Simulation summary

Q: What does r²SCAN give for CsRbThPbS4 (P2/m, No. 10)?
A: The lowest optical phonon at the zone centre (negative if imaginary) is 40.24 cm⁻¹.

Q: What does rev-vdW-DF2 give for Ni3C (R-3c, No. 167) ((0001) in-plane biaxial strain of +2.4%)?
A: The volume is 9.9 Å³/atom.

Task: estimate the rev-vdW-DF2 result for Ba2Hg (I4/mmm, No. 139).
Answer: formation energy -0.44 eV/atom

Task: estimate the PBEsol result for CsKPH (P3m1).
Answer: elastic constant C44 3.66 GPa

Q: What does PBEsol give for NaAgYInI6 (R3, No. 146) (+2% equibiaxial strain in (0001), other strain components zero)?
A: The energy relative to the unstrained cell is 3.546 meV/atom and the mean in-plane stress, positive in tension is 0.723 GPa.

Task: estimate the LDA result for SrMgTe2 (R-3m, No. 166) (remark: doubtful: it includes the strain energy of another functional's geometry).
Answer: formation energy -1.26 eV/atom

Q: What does DD-RSH-CAM give for BaRaCaSO6 (F-43m)?
A: The computed smallest direct gap is 6.482 eV.

Q: What does PBEsol give for Pd5Ge (C2/m, No. 12)?
A: The volume is 14.6 Å³/atom.

Q: What does PET-OMat-S (machine-learned potential) give for ordered Sn0.1Ge0.2Si0.7 (R3m, No. 160) (remark: without LO-TO splitting)?
A: The highest zone-center phonon frequency is 486 cm-1.

Task: estimate the PBEsol+DMFT result for Ti2CO (P-3m1, No. 164) (at the lattice parameters of Ti2CN).
Answer: largest lasting moment of a d shell in the paramagnet 0.293 μB, largest instantaneous moment of a d shell 1.554 μB and mass enhancement of the quasiparticles 1.297

Task: estimate the B1WC result for Ba4BiTe2Br (I4/mmm, No. 139).
Answer: volume 41.6 Å³/atom

Task: estimate the PBEsol result for SrH2CaO2BrCl (Cm, No. 8) (at the lattice parameters of SrH2PbO2BrCl) (remark: without LO-TO splitting).
Answer: highest zone-center phonon frequency 3667 cm-1